Calculated properties

Within rev-vdW-DF2, MoO2Br2(a) → MoO2Br(a) + Br(a) on Si-terminated t-MoSi2(112) predosed to a coverage of 5.6 I atoms/nm² (cell cross-section 1.24 nm^2) (remark: the surface itself rearranges; the layer rearranges into a higher form than its reference, and a lower one may exist; the search may have missed a lower arrangement of the layer) is found to have a dTS(Mo-Br), breaking bond of 3.36 Å, an imaginary frequency of the transition state (magnitude, rigid slab) of 41 cm⁻¹, a net Bader charge of the adsorbate at the transition state of -2.51 e and a ZPVE correction to the forward barrier height of -0.01 eV.